Calculated properties

We ran r2SCAN on RbSb2(PO4)(SO4)2 [P-1] and found that its Rb 4p orbital occupancy per atom is 6.0, its occupied Rb 4p band centre relative to the VBM is -8.33 eV, its Sb 5s orbital occupancy per atom is 1.7, its occupied Sb 5s band centre relative to the VBM is -5.62 eV, its Sb 5p orbital occupancy per atom is 1.4 and its occupied Sb 5p band centre relative to the VBM is -4.61 eV.

We ran r2SCAN on P2 Pd13 [No. 2] and found that its Pd 4d orbital occupancy per atom is 9.3, its Pd 4d-band center vs. EF (occupied states) is -2.70 eV, its P 3p orbital occupancy per atom is 3.2 and its P 3p-band center vs. EF (occupied states) is -5.86 eV.

We ran r2SCAN on Mg13 Sc11 [No. 65] and found that its Sc 3d orbital occupancy per atom is 2.1 and its Sc 3d-band center vs. EF (occupied states) is -0.90 eV.

When Ca5Ag2Bi5 [C2/m] is calculated with r2SCAN+rVV10, the Ag 4d orbital occupancy per atom is 9.9, the Ag 4d-band center vs. EF (occupied states) is -5.31 eV, the Bi 6s orbital occupancy per atom is 1.8, the Bi 6s-band center vs. EF (occupied states) is -11.01 eV, the Bi 6p orbital occupancy per atom is 4.4 and the Bi 6p-band center vs. EF (occupied states) is -2.40 eV.

When Pd3 Sb1 Sr1 [No. 74] is calculated with r2SCAN, the Pd 4d orbital occupancy per atom is 9.5, the Pd 4d-band center vs. EF (occupied states) is -2.80 eV, the Sb 5s orbital occupancy per atom is 1.5, the Sb 5s-band center vs. EF (occupied states) is -10.26 eV, the Sb 5p orbital occupancy per atom is 3.7 and the Sb 5p-band center vs. EF (occupied states) is -3.48 eV.

When Li2Pb3ThTe6 [C2/m] is calculated with r2SCAN+rVV10, the Te 5s orbital occupancy per atom is 1.7, the occupied Te 5s band centre relative to the VBM is -10.66 eV, the Te 5p orbital occupancy per atom is 4.6 and the occupied Te 5p band centre relative to the VBM is -2.06 eV.

We ran r2SCAN on Sc2 Zn2 Zr1 [No. 63] and found that its Sc 3d orbital occupancy per atom is 2.1, its Sc 3d-band center vs. EF (occupied states) is -1.29 eV, its Zr 4d orbital occupancy per atom is 3.4, its Zr 4d-band center vs. EF (occupied states) is -1.40 eV, its Zn 3d orbital occupancy per atom is 9.9 and its Zn 3d-band center vs. EF (occupied states) is -7.21 eV.

We ran r2SCAN+U+rVV10 on Cl6 K1 Mn1 Rb1 [No. 149] and found that its Cl 3p orbital occupancy per atom is 5.5 and its occupied Cl 3p band centre relative to the VBM is -1.30 eV.

We ran r2SCAN on Ga4 In1 Zn1 [No. 12] and found that its Zn 3d orbital occupancy per atom is 9.9, its Zn 3d-band center vs. EF (occupied states) is -7.83 eV, its In 5s orbital occupancy per atom is 1.2, its In 5s-band center vs. EF (occupied states) is -4.60 eV, its In 5p orbital occupancy per atom is 1.6 and its In 5p-band center vs. EF (occupied states) is -4.07 eV.

When Cr1 Ge1 Hf1 [No. 189] is calculated with r2SCAN, the Ge 4p orbital occupancy per atom is 3.1 and the Ge 4p-band center vs. EF (occupied states) is -3.41 eV.

When NbNi4Al [C2/m] is calculated with r2SCAN, the Nb 4d orbital occupancy per atom is 4.4, the Nb 4d-band center vs. EF (occupied states) is -3.08 eV, the Ni 3d orbital occupancy per atom is 8.9, the Ni 3d-band center vs. EF (occupied states) is -1.93 eV, the Al 3p orbital occupancy per atom is 2.6 and the Al 3p-band center vs. EF (occupied states) is -3.76 eV.

We ran r2SCAN on NiCu [Pnma] and found that its Ni 3d orbital occupancy per atom is 8.9, its Ni 3d-band center vs. EF (occupied states) is -1.88 eV, its Cu 3d orbital occupancy per atom is 9.8 and its Cu 3d-band center vs. EF (occupied states) is -3.04 eV.